a collision-limit estimate on ωB97M(2)//PBE0-D3(BJ) predicts that the gas-phase reaction SnCl3(NMe2) → SnCl3 + NMe2 (remark: not checked against measurements) has a log10 of an upper bound on the high-pressure rate constant in s⁻¹ at 200 °C of -8.8, a log10 of an upper bound on the high-pressure rate constant in s⁻¹ at 300 °C of -3.9 and a log10 of an upper bound on the high-pressure rate constant in s⁻¹ at 400 °C of -0.4.
a collision-limit estimate on PBE0-D3(BJ) gives the gas-phase reaction As(hmds)3 → As(hmds)2 + hmds (hmds: bis(trimethylsilyl)amido) (remark: not checked against measurements) a log10 of an upper bound on the high-pressure rate constant in s⁻¹ at 200 °C of -1.2, a log10 of an upper bound on the high-pressure rate constant in s⁻¹ at 300 °C of 3.2 and a log10 of an upper bound on the high-pressure rate constant in s⁻¹ at 400 °C of 6.3.
a collision-limit estimate on ωB97M(2)//PBE0-D3(BJ) gives the gas-phase reaction MnI3 → MnI2 + I (remark: not checked against measurements) a log10 of an upper bound on the high-pressure rate constant in s⁻¹ at 200 °C of 7.0, a log10 of an upper bound on the high-pressure rate constant in s⁻¹ at 300 °C of 8.4 and a log10 of an upper bound on the high-pressure rate constant in s⁻¹ at 400 °C of 9.4.
a collision-limit estimate on PBE0-D3(BJ) gives the gas-phase reaction W(CO)5(PH3) → W(CO)5 + PH3 (remark: not checked against measurements) a log10 of an upper bound on the high-pressure rate constant in s⁻¹ at 200 °C of -0.6, a log10 of an upper bound on the high-pressure rate constant in s⁻¹ at 300 °C of 2.7 and a log10 of an upper bound on the high-pressure rate constant in s⁻¹ at 400 °C of 5.0.
a collision-limit estimate on CCSD(T)//PBE0-D3(BJ) predicts that the gas-phase reaction Ni(CO)3(NMe3) → Ni(CO)3 + NMe3 (remark: not checked against measurements; the program warned about an electronic state) has a log10 of an upper bound on the high-pressure rate constant in s⁻¹ at 200 °C of 8.2, a log10 of an upper bound on the high-pressure rate constant in s⁻¹ at 300 °C of 10.0 and a log10 of an upper bound on the high-pressure rate constant in s⁻¹ at 400 °C of 11.3.
a collision-limit estimate on ωB97M(2)//PBE0-D3(BJ) predicts that the gas-phase reaction [Li(OH)]2 → 2 Li(OH) (remark: not checked against measurements) has a log10 of an upper bound on the high-pressure rate constant in s⁻¹ at 200 °C of -11.0, a log10 of an upper bound on the high-pressure rate constant in s⁻¹ at 300 °C of -6.1 and a log10 of an upper bound on the high-pressure rate constant in s⁻¹ at 400 °C of -2.7.
a collision-limit estimate on r2SCAN-D4//PBE0-D3(BJ) gives the gas-phase reaction GaCpCl2 → GaCpCl + Cl (remark: not checked against measurements) a log10 of an upper bound on the high-pressure rate constant in s⁻¹ at 200 °C of -27.3, a log10 of an upper bound on the high-pressure rate constant in s⁻¹ at 300 °C of -19.5 and a log10 of an upper bound on the high-pressure rate constant in s⁻¹ at 400 °C of -14.1.
a collision-limit estimate on PBE0-D3(BJ) gives the gas-phase reaction Zn(vinyl)2 → Zn(vinyl) + vinyl (remark: not checked against measurements) a log10 of an upper bound on the high-pressure rate constant in s⁻¹ at 200 °C of -17.3, a log10 of an upper bound on the high-pressure rate constant in s⁻¹ at 300 °C of -11.0 and a log10 of an upper bound on the high-pressure rate constant in s⁻¹ at 400 °C of -6.5.
a collision-limit estimate on ωB97M(2)//PBE0-D3(BJ) gives the gas-phase reaction NbBr3 → NbBr2 + Br (remark: not checked against measurements) a log10 of an upper bound on the high-pressure rate constant in s⁻¹ at 200 °C of -22.9, a log10 of an upper bound on the high-pressure rate constant in s⁻¹ at 300 °C of -16.1 and a log10 of an upper bound on the high-pressure rate constant in s⁻¹ at 400 °C of -11.3.
a collision-limit estimate on ωB97M-V//PBE0-D3(BJ) predicts that the gas-phase reaction Cr(CO)3 → Cr(CO)2 + CO (remark: not checked against measurements; a ground state's spin is unsure) has a log10 of an upper bound on the high-pressure rate constant in s⁻¹ at 200 °C of 4.0, a log10 of an upper bound on the high-pressure rate constant in s⁻¹ at 300 °C of 6.2 and a log10 of an upper bound on the high-pressure rate constant in s⁻¹ at 400 °C of 7.7.
a collision-limit estimate on ωB97M(2)//PBE0-D3(BJ) predicts that the gas-phase reaction SnMe2Cl2 → SnMeCl2 + Me (remark: not checked against measurements) has a log10 of an upper bound on the high-pressure rate constant in s⁻¹ at 200 °C of -13.8, a log10 of an upper bound on the high-pressure rate constant in s⁻¹ at 300 °C of -8.1 and a log10 of an upper bound on the high-pressure rate constant in s⁻¹ at 400 °C of -4.2.
a collision-limit estimate on PBE0-D3(BJ) predicts that the gas-phase reaction HfCp(NMe2)3 → Hf(NMe2)3 + Cp (remark: not checked against measurements) has a log10 of an upper bound on the high-pressure rate constant in s⁻¹ at 200 °C of -24.2, a log10 of an upper bound on the high-pressure rate constant in s⁻¹ at 300 °C of -16.5 and a log10 of an upper bound on the high-pressure rate constant in s⁻¹ at 400 °C of -11.0.
a collision-limit estimate on ωB97M-V//PBE0-D3(BJ) predicts that the gas-phase reaction Mo(C6H6)(CO)3 → Mo(C6H6)(CO)2 + CO (remark: not checked against measurements) has a log10 of an upper bound on the high-pressure rate constant in s⁻¹ at 200 °C of -3.9, a log10 of an upper bound on the high-pressure rate constant in s⁻¹ at 300 °C of 0.0 and a log10 of an upper bound on the high-pressure rate constant in s⁻¹ at 400 °C of 2.7.
a collision-limit estimate on ωB97M-V//PBE0-D3(BJ) gives the gas-phase reaction AlEt3 → AlEt2 + Et (remark: not checked against measurements) a log10 of an upper bound on the high-pressure rate constant in s⁻¹ at 200 °C of -16.5, a log10 of an upper bound on the high-pressure rate constant in s⁻¹ at 300 °C of -10.1 and a log10 of an upper bound on the high-pressure rate constant in s⁻¹ at 400 °C of -5.7.
a collision-limit estimate on ωB97M-V//PBE0-D3(BJ) gives the gas-phase reaction WF5(SMe) → WF5 + SMe (remark: not checked against measurements) a log10 of an upper bound on the high-pressure rate constant in s⁻¹ at 200 °C of -3.5, a log10 of an upper bound on the high-pressure rate constant in s⁻¹ at 300 °C of 0.5 and a log10 of an upper bound on the high-pressure rate constant in s⁻¹ at 400 °C of 3.3.
a collision-limit estimate on ωB97M(2)//PBE0-D3(BJ) predicts that the gas-phase reaction GeMe3(CH2Ph) → GeMe3 + CH2Ph (remark: not checked against measurements) has a log10 of an upper bound on the high-pressure rate constant in s⁻¹ at 200 °C of -13.4, a log10 of an upper bound on the high-pressure rate constant in s⁻¹ at 300 °C of -7.6 and a log10 of an upper bound on the high-pressure rate constant in s⁻¹ at 400 °C of -3.5.
a collision-limit estimate on ωB97M-V//PBE0-D3(BJ) gives the gas-phase reaction BH3(SMe2) → BH3 + Me2S (remark: not checked against measurements) a log10 of an upper bound on the high-pressure rate constant in s⁻¹ at 200 °C of 5.6, a log10 of an upper bound on the high-pressure rate constant in s⁻¹ at 300 °C of 7.7 and a log10 of an upper bound on the high-pressure rate constant in s⁻¹ at 400 °C of 9.1.
a collision-limit estimate on ωB97M(2)//PBE0-D3(BJ) predicts that the gas-phase reaction Zr(NMe2)3(hfac) → Zr(NMe2)3 + hfac (hfac: hexafluoroacetylacetonato) (remark: not checked against measurements) has a log10 of an upper bound on the high-pressure rate constant in s⁻¹ at 200 °C of -38.4, a log10 of an upper bound on the high-pressure rate constant in s⁻¹ at 300 °C of -28.0 and a log10 of an upper bound on the high-pressure rate constant in s⁻¹ at 400 °C of -20.7.
a collision-limit estimate on r2SCAN-D4//PBE0-D3(BJ) gives the gas-phase reaction Ga(hmds)3 → Ga(hmds)2 + hmds (hmds: bis(trimethylsilyl)amido) (remark: not checked against measurements) a log10 of an upper bound on the high-pressure rate constant in s⁻¹ at 200 °C of -15.4, a log10 of an upper bound on the high-pressure rate constant in s⁻¹ at 300 °C of -8.5 and a log10 of an upper bound on the high-pressure rate constant in s⁻¹ at 400 °C of -3.6.
a collision-limit estimate on ωB97M(2)//PBE0-D3(BJ) gives the gas-phase reaction InFCl2 → InFCl + Cl (remark: not checked against measurements) a log10 of an upper bound on the high-pressure rate constant in s⁻¹ at 200 °C of -22.3, a log10 of an upper bound on the high-pressure rate constant in s⁻¹ at 300 °C of -15.4 and a log10 of an upper bound on the high-pressure rate constant in s⁻¹ at 400 °C of -10.6.
a collision-limit estimate on ωB97M(2)//PBE0-D3(BJ) gives the gas-phase reaction PCl4 → PCl3 + Cl (remark: not checked against measurements) a log10 of an upper bound on the high-pressure rate constant in s⁻¹ at 200 °C of 6.7, a log10 of an upper bound on the high-pressure rate constant in s⁻¹ at 300 °C of 8.3 and a log10 of an upper bound on the high-pressure rate constant in s⁻¹ at 400 °C of 9.4.
a collision-limit estimate on ωB97M(2)//PBE0-D3(BJ) gives the gas-phase reaction InH3(PH3) → InH3 + PH3 (remark: not checked against measurements) a log10 of an upper bound on the high-pressure rate constant in s⁻¹ at 200 °C of 11.3, a log10 of an upper bound on the high-pressure rate constant in s⁻¹ at 300 °C of 12.1 and a log10 of an upper bound on the high-pressure rate constant in s⁻¹ at 400 °C of 12.6.
a collision-limit estimate on PBE0-D3(BJ) predicts that the gas-phase reaction GeMe3(iPr-amd) → GeMe3 + iPr-amd (iPr-amd: N,N'-diisopropylacetamidinato) (remark: not checked against measurements) has a log10 of an upper bound on the high-pressure rate constant in s⁻¹ at 200 °C of -12.8, a log10 of an upper bound on the high-pressure rate constant in s⁻¹ at 300 °C of -6.9 and a log10 of an upper bound on the high-pressure rate constant in s⁻¹ at 400 °C of -2.8.
a collision-limit estimate on PBE0-D3(BJ) predicts that the gas-phase reaction Sc(Me-amd)3 → Sc(Me-amd)2 + Me-amd (Me-amd: N,N'-dimethylacetamidinato) (remark: not checked against measurements) has a log10 of an upper bound on the high-pressure rate constant in s⁻¹ at 200 °C of -27.7, a log10 of an upper bound on the high-pressure rate constant in s⁻¹ at 300 °C of -19.2 and a log10 of an upper bound on the high-pressure rate constant in s⁻¹ at 400 °C of -13.3.
a collision-limit estimate on ωB97M(2)//PBE0-D3(BJ) gives the gas-phase reaction TiF(OH)3 → TiF(OH)2 + OH (remark: not checked against measurements) a log10 of an upper bound on the high-pressure rate constant in s⁻¹ at 200 °C of -30.2, a log10 of an upper bound on the high-pressure rate constant in s⁻¹ at 300 °C of -21.8 and a log10 of an upper bound on the high-pressure rate constant in s⁻¹ at 400 °C of -15.9.
a collision-limit estimate on ωB97M-V//PBE0-D3(BJ) predicts that the gas-phase reaction Hf(GeH3)Cl3 → HfCl3 + GeH3 (remark: not checked against measurements) has a log10 of an upper bound on the high-pressure rate constant in s⁻¹ at 200 °C of -9.3, a log10 of an upper bound on the high-pressure rate constant in s⁻¹ at 300 °C of -4.6 and a log10 of an upper bound on the high-pressure rate constant in s⁻¹ at 400 °C of -1.2.
a collision-limit estimate on r2SCAN-D4//PBE0-D3(BJ) predicts that the gas-phase reaction GeCl(NH2)3 → Ge(NH2)3 + Cl (remark: not checked against measurements) has a log10 of an upper bound on the high-pressure rate constant in s⁻¹ at 200 °C of -27.6, a log10 of an upper bound on the high-pressure rate constant in s⁻¹ at 300 °C of -19.9 and a log10 of an upper bound on the high-pressure rate constant in s⁻¹ at 400 °C of -14.4.
a collision-limit estimate on PBE0-D3(BJ) gives the gas-phase reaction RuCl2 → RuCl + Cl (remark: not checked against measurements; spin-orbit coupling is treated only roughly) a log10 of an upper bound on the high-pressure rate constant in s⁻¹ at 200 °C of -27.9, a log10 of an upper bound on the high-pressure rate constant in s⁻¹ at 300 °C of -20.2 and a log10 of an upper bound on the high-pressure rate constant in s⁻¹ at 400 °C of -14.7.
a collision-limit estimate on ωB97M(2)//PBE0-D3(BJ) gives the gas-phase reaction GaF(OH)2 → GaF(OH) + OH (remark: not checked against measurements) a log10 of an upper bound on the high-pressure rate constant in s⁻¹ at 200 °C of -28.3, a log10 of an upper bound on the high-pressure rate constant in s⁻¹ at 300 °C of -20.2 and a log10 of an upper bound on the high-pressure rate constant in s⁻¹ at 400 °C of -14.5.
a collision-limit estimate on PBE0-D3(BJ) predicts that the gas-phase reaction Pd(CO)4 → Pd(CO)3 + CO (remark: not checked against measurements; at the collision or kT/h limit) has a log10 of an upper bound on the high-pressure rate constant in s⁻¹ at 300 °C of 13.1.
a collision-limit estimate on CCSD(T)//PBE0-D3(BJ) predicts that the gas-phase reaction GaMe(OH)2 → Ga(OH)2 + Me (remark: not checked against measurements) has a log10 of an upper bound on the high-pressure rate constant in s⁻¹ at 200 °C of -17.9, a log10 of an upper bound on the high-pressure rate constant in s⁻¹ at 300 °C of -11.7 and a log10 of an upper bound on the high-pressure rate constant in s⁻¹ at 400 °C of -7.3.
a collision-limit estimate on ωB97M(2)//PBE0-D3(BJ) gives the gas-phase reaction Hf(CF3)Cl3 → HfCl3 + CF3 (remark: not checked against measurements) a log10 of an upper bound on the high-pressure rate constant in s⁻¹ at 200 °C of -14.3, a log10 of an upper bound on the high-pressure rate constant in s⁻¹ at 300 °C of -8.5 and a log10 of an upper bound on the high-pressure rate constant in s⁻¹ at 400 °C of -4.5.